LuAlB$_{2}$O$_{6}$ (space group R$\bar{3}$, no. 148), chlorine substituting for oxygen, 1-in-24 replacement by r²SCAN+D3(BJ) → net spin moment of the cell 1 μB, largest spin moment on one atom 0.182 μB
Mg$_{2}$ZnS$_{3}$ (space group Cc, no. 9), bismuth substituting for magnesium (site 2 of 2), 1-in-12 replacement by DFT (PBEsol) → net spin moment of the cell 1 μB, largest spin moment on one atom 0.267 μB
MgZn$_{6}$S$_{7}$ (space group R3m, no. 160), nitrogen substituting for sulfur (site 7 of 7), 1-in-21 replacement by r²SCAN+D4 (remark: doubtful: the moment doesn't fit the electron count, so bands are partly filled on this k-mesh) → net spin moment of the cell 0.582 μB, largest spin moment on one atom 0.199 μB
LN-type zinc metastannate, cobalt substituting for tin, 1-in-8 replacement by DFT (PBEsol) → net spin moment of the cell 1 μB, largest spin moment on one atom 0.742 μB